AM05 predicts that a neutral Te vacancy (site 1 of 2) in tetragonal Pb₅SeTe₄ in I4/mmm (30-atom supercell) (remark: doubtful) has a total spin magnetic moment of the cell of 0.191 μ_B and a largest local magnetic moment (spin contribution) of 0.051 μ_B. vdW-DF-C09 predicts that tetragonal Hf₂Ga in I4/mcm has an electronic density of states near the Fermi level (within about 0.4 eV) of 0.928 states/eV per atom. PET-OMAD-S (machine-learned potential) gives a (112̄0) slab of trigonal In₃P₂As in P3m1 (film thickness 4.3 Å) a γ_surf of 0.54 J m-2. rVV10 predicts that a 2D sheet of monoclinic TaMo₃Se₈ in Cm (N = 2 layers) has an electronic density of states near the Fermi level (within about 0.2 eV) of 0.413 states/eV per atom. DFT-PBEsol gives a Pb atom occupying a Mo lattice site in cubic MoCoSi in F4̄3m (1/8 substitution) a total spin magnetic moment of the cell of 0.033 μ_B and a largest local magnetic moment (spin contribution) of 0.004 μ_B. rSCAN gives orthorhombic ZrTiSi₂ in Pmn2₁ an electronic density of states near the Fermi level (within about 0.4 eV) of 0.342 states/eV per atom. MACE-MPA-0 (machine-learned potential) predicts that the (001) surface of rock-salt ZrN in Fm-3m (11.4 Å film) has a γ_surf of 1.40 J m-2. DFT-r2SCAN gives a N atom occupying an O lattice site (site 3 of 3) in orthorhombic Ge₃SiO₈ in Cmmm (1/16 substitution) a lattice parameter a of 6.173 angstrom, a cell parameter along the b axis of 6.189 angstrom, a cell parameter along the c axis of 5.670 angstrom, a mean dopant–neighbour distance over the 3 closest atoms of 1.884 angstrom and a relative change in volume per atom of 0.979 %. DFT-PBE gives a (111) film of La2MnGa6 (about 10 Å thick (on the ordered crystal's own axes), with Cd for the outermost Ga) a work function φ of 3.85 eV. DFT-PBEsol predicts that RuCoSi2 in P21 has a volume of 11.9 Å³/atom. DFT-r2SCAN gives a neutral N vacancy (site 1 of 4) in trigonal Al₃N₂P in P3m1 (36-atom supercell, referenced to the pure elements) a formation energy E_f of 6.11 eV. DFT-r2SCAN gives a Cd atom occupying a Cu lattice site (site 1 of 5) in monoclinic Cu₇Zn in P2/m (1/28 substitution) (remark: doubtful: it includes the strain energy of another functional's geometry) an energy of substitution of 0.71 eV. PET-MAD-S 1.6 (machine-learned potential) predicts that trigonal Ga₅AlN₄P₂ in P3m1 has an arithmetic mean of the Voigt and Reuss shear moduli of 72.46 GPa, a Young's modulus E in the Hill approximation of 185.1 GPa, an elastic constant C11 of 225.4 GPa, an elastic constant C12 of 84.34 GPa, an elastic constant C13 of 85.45 GPa and an elastic constant C33 of 291.6 GPa. DFT-PBEsol predicts that monoclinic Cd₂HfSiO₆ in Cm has a D_calc of 7.944 g/cc, an average nearest-neighbor distance of 1.953 angstrom, a lattice parameter a of 13.01 angstrom, a cell parameter along the b axis of 3.068 angstrom, a cell parameter along the c axis of 5.544 angstrom and a conventional unit cell angle β of 94.73 degrees. DFT-r2SCAN predicts that a (112̄0) slab of trigonal Ag₂CuIn in P3m1 (film thickness 7.4 Å) has a work function φ of 4.19 eV. DFT-PBEsol gives the (110) surface of ThCl4 in I41/amd (14.9 Å film) a calculated electronic band gap of 3.69 eV.